| Compound | Space group | System | Theory | Remark | Result |
|---|---|---|---|---|---|
| a free-standing (100) film of 6 cation layers cut from polar orthorhombic (Pca21) ZrO2 | - | polar axis c, with 1 × (3 O replaced by 2 N) on each face per 26 Å² cell | HSE06 on r²SCAN+rVV10 geometries | not checked against measurements; the k-mesh can miss a band edge | electron affinity (EA) from the bulk conduction band minimum, higher-vacuum-level face 2.79 eV; electron affinity from the bulk CBM at the surface with the lower vacuum level 2.75 eV |
| the reaction Ti(N(CH3)2)4(g) + Al(CH3)3(g) → TiAl(s) + 4 HCN(g) + 1/2 H2(g) + 7 CH4(g) | - | - | ωB97M(2) with measured sublimation enthalpies and rev-vdW-DF2's formation energy of the solid | the same calculation in ωB97M-V missed its lab check | ΔH_r at 298 K 2.25 eV |
| amorphous In-Ga-Zn-O (In:Ga:Zn = 3:1:1) | - | O atom (of a hydroxyl; neighbours Zn at 2.11 Å (which has 4 O), In at 2.26 Å (6 O), In at 2.28 Å (5 O); H at 0.977 Å; 0.98 Å from the defect) at interstitial H (charge +1; as a hydroxyl; nearest metals In at 2.6 Å, In at 2.7 Å, Zn at 2.9 Å, In at 2.9 Å and In at 3.1 Å) | LAK with a full core hole on r²SCAN geometries | such values missed their lab check; a learned potential made the glass | shift in the O K-edge absorption threshold with respect to the same atom without the defect 2.27 eV; O K-edge XAS spectral centroid relative to that of the same atom in the absence of the defect 1.02 eV |
| aqueous conversion of [As(C2H4NO2)(OH)5]⁻ (octahedral, singlet, ligand bound by 1 amine N) to [AsO2(C2H4NO2)(OH)]⁻ (tetrahedral, singlet, ligand bound by 1 amine N) | - | balanced by liquid water; ligand, in any protonation state: glycinate | r²SCAN-D4/SMD//B3LYP-D4 with no outer waters | not checked against measurements | standard Gibbs energy difference (products − reactants) at 25 °C 1.7 kJ mol⁻¹ |
| gas-phase dissociation GeH2(iBu)⁺ → GeH(iBu)⁺ + H | - | - | ωB97M-V//ωB97X-D3(BJ) | not checked against measurements | dissociation energy D_0 3.35 eV |
| L12 NbRu3 | Pm-3m | - | r2SCAN | not checked against measurements | (ħω_p)² 65.5 eV² |
| Ti at the coincidence interface of Ru(0001) with O-terminated α-quartz SiO2(0001) | - | one solute atom per 0.82 nm², matched at 13:4 surface cells, rotated by 13.9°, SiO2 strained by -0.9% and -0.9% | r2SCAN | not checked against measurements; an idealized interface, with no sites tried inside the SiO2; a lower, rearranged form isn't counted | minimum segregation energy over all sites, relative to a substitutional site in bulk Ru (negative if bound) -2.54 eV |
| amorphous InGaZnO4 generated with a cooling rate of 3 K/ps | - | O atom (bonded to 1 In, 2 Ga and 1 Zn; 2.71 Å from the defect) at an O vacancy holding one H (charge -1; as H on metal; the missing O was bonded to 1 In, 1 Ga and 2 Zn; nearest metals Ga at 1.7 Å, Zn at 1.9 Å, In at 2.4 Å, Zn at 2.5 Å and Ga at 3.5 Å) | LAK on r²SCAN geometries | such values missed their lab check; a learned potential made the glass; it may ionize in a larger cell; metals trap two of the electrons, and in HSE06 such forms are almost never as stable as charge +1 | C_Q(¹⁷O) -3.93 MHz |
| α-cristobalite SiO2(101) with 4.9 single silanols per nm² | - | gain peak (mostly the O-H stretch of hydrogen-bonded OH bonded to Si) in the infrared difference spectrum (after less before, reacting groups only, field normal to the surface, 20 cm-1 line width) of the step O-H* + Hf(NEtMe)4 → O-Hf(NEtMe)3* + HNEtMe, 1.6 nm² cell | r²SCAN+rVV10 | not checked against measurements; the product may have lower forms | IR intensity increase ΔI per cell, as one line of the same peak height 590 km/mol |
| ligand-exchange pathway from VOCl3 + BH3 to VH(O)Cl2 + BH2Cl in the gas phase | - | - | transition-state theory with Eckart tunneling on PBE0-D3(BJ)//ωB97X-D3(BJ) | not checked against measurements; overstated, as the saddle lies below the reactants | decadic logarithm of the reaction rate constant in cm³ per molecule per second at 100 °C in the high-pressure limit -12.5; decadic logarithm of the reaction rate constant in cm³ per molecule per second at 200 °C in the high-pressure limit -11.7; decadic logarithm of the reaction rate constant in cm³ per molecule per second at 300 °C in the high-pressure limit -11.6; decadic logarithm of the reaction rate constant in cm³ per molecule per second at 400 °C in the high-pressure limit -11.8 |
| polar orthorhombic (Pca21) Hf0.5Zr0.5O2 with Ti on 6.25% of the cation sites | - | (001) film, -1% biaxial strain, Hf15Zr15Ti2O64 SQS cell, single domain, axis 1 = long axis, axis 3 ∥ P (fluorite reference) | r2SCAN | not checked against measurements | C11 378 GPa; C22 398 GPa; C33 400 GPa; C23 131 GPa; C13 104 GPa; C12 149 GPa |
| zinc blende AlN with Mg on 16.7% of the cation sites and Hf on 16.7% of the cation sites | - | stress-free, one quasi-random Al32Mg8Hf8N48 cell | HSE06 on r²SCAN+rVV10 geometries | not checked against measurements | valence-band maximum relative to that of the wurtzite phase, aligned at the anions -0.38 eV; CBM relative to wurtzite CBM (aligned at the anions) -0.60 eV |